First-principles data

formula; system; theory; remark; thermochemical threshold energy at 0 K [eV]
gas-phase DEA channel AlH(NH2)2 + e⁻ → AlH(NH2) + NH2⁻; -; PBE0-D3(BJ)//ωB97X-D3(BJ); not checked against measurements; 3.85
appearance of O⁺ from gaseous WOF under electron impact (co-products: WF + 2 e⁻); -; CCSD(T)//ωB97X-D3(BJ); "not checked against measurements; a large triples correction"; 21.30
electron-induced cleavage of a free AlCl3(PH3) molecule into neutral AlCl3, the PH3⁺ fragment ion and 2 outgoing electrons; -; r2SCAN-D4//ωB97X-D3(BJ); not checked against measurements; 10.49
gas-phase dissociative ionization e⁻ + MeCHO → HCO + CH3⁺ + 2 e⁻; parent molecule: acetaldehyde; ωB97M-V//ωB97X-D3(BJ); -; 13.33
process e⁻ + IrCl(CO) → IrCl⁻ + CO (DEA, gas phase); -; ωB97M-V//ωB97X-D3(BJ); "not checked against measurements; a ground state's spin is unsure"; 0.62
gas-phase ion-pair formation e⁻ + HfCl4(NHMe2) → HfCl4⁻ + HNMe2⁺ + e⁻; -; r2SCAN-D4//ωB97X-D3(BJ); not checked against measurements; 7.89
process e⁻ + ZrCl(NH2)2 → ZrCl(NH2)⁻ + NH2 (DEA, gas phase); -; B2GP-PLYP-D3(BJ)//ωB97X-D3(BJ); not checked against measurements; 3.62
SnHI⁻ + I dissociation channel of electron attachment to an isolated SnHI2 molecule; -; PBE0-D3(BJ)//ωB97X-D3(BJ); not checked against measurements; -0.12